First-principles data

r2SCAN run on magnesium palladium tin silicide Mg2Pd5SnSi2 (P4/mbm) finished: plasma frequency = 3.83 eV, rms Fermi velocity = 5.46 ×10⁵ m/s, resistivity times mean free path = 19.7 ×10⁻¹⁶ Ω m², lowest plasma frequency = 3.41 eV, highest plasma frequency = 4.56 eV, resistivity times mean free path along best axis = 15.4 ×10⁻¹⁶ Ω m²
r2SCAN shifted to the HSE06 gap run on AgSeF5 (Cc) finished: refractive index at 589 nm (at 30° from c) = 1.56, refractive index at 589 nm (along b) = 1.71, refractive index at 589 nm (at 45° from a) = 1.71
r2SCAN run on NaSbTeO6 (P-31c) finished: theoretical least direct gap with spin-orbit coupling = 3.49 eV
r2SCAN+U shifted to the HSE06 gap run on Ca2CrSbO6 (P21/m) finished: refractive index at long wavelengths = 1.97, electronic permittivity = 3.90, refractive index at 589 nm = 2.02, birefringence at long wavelengths = 0.021, birefringence at 589 nm = 0.024, Abbe number = 33
HSE06 run on Rb2OsBr2Cl4 (Fmmm) finished: theoretical band gap = 1.44 eV
r2SCAN run on intermetallic Hf5Ru4In (P4/mmm) finished: mean Bader basin volume (Hf) = 13.9 Å³, mean Bader basin volume (Ru) = 20.9 Å³, mean Bader basin volume (In) = 26.1 Å³
HSE06 run on rubidium terbium scandium selenide Rb3TbSc2Se6 (C2/m) (remark: 4f levels left out) finished: theoretical band gap = 2.41 eV
r2SCAN run on francium thallium arsenide Fr4Tl5As (I4) finished: energy above hull = 1 meV/atom, density = 6.66 g/cm³, formation energy with spin-orbit coupling = -0.265 eV/atom
r2SCAN run on Ba2NF (I41/amd) finished: quadrupole coupling size (N) = 0.863 MHz, highest NQR line (N) = 0.647 MHz, field gradient Vzz (F) = -0.173 ×10²¹ V/m², field gradient's asymmetry (F) = 0.00
r2SCAN+rVV10 shifted to the HSE06 gap run on C17H14ClNO2 (P-1) finished: refractive index at 589 nm (nearly perpendicular to the ac plane) = 1.59, refractive index at 589 nm (at 4° from a) = 1.86, refractive index at 589 nm (at 7° from c) = 2.27
r2SCAN run on intermetallic Na3Pd3Cd2 (P-62m) finished: states at the Fermi level per eV per atom of its element (Pd 4d) = 0.13, states at the Fermi level per eV per atom of its element (Cd 4d) = 0.007
r2SCAN run on Pd7GeP2 (I4/mmm) finished: nearest neighbours (Pd–P) = 2.38 Å, nearest neighbours (Pd–Ge) = 2.78 Å
r2SCAN run on intermetallic MgTiIr2 (P4/mmm) finished: field gradient Vzz (Mg) = -0.03 ×10²¹ V/m², field gradient Vzz (Ti) = 0.72 ×10²¹ V/m², field gradient's asymmetry (Ti) = 0.00, quadrupole coupling size (Ti) = 4.29 MHz, highest NQR line (Ti) = 0.919 MHz
r2SCAN run on CuSeO4·H2O (P-1) finished: electron mass (along a) = 30 m_e
r2SCAN run on La2Pt3 (Immm) finished: resistivity times mean free path along worst axis = 24.6 ×10⁻¹⁶ Ω m²
r2SCAN run on intermetallic TaIr2Cu (I4/mmm) finished: nearest neighbours (Ir–Cu) = 2.69 Å, nearest neighbours (Ta–Ir) = 2.69 Å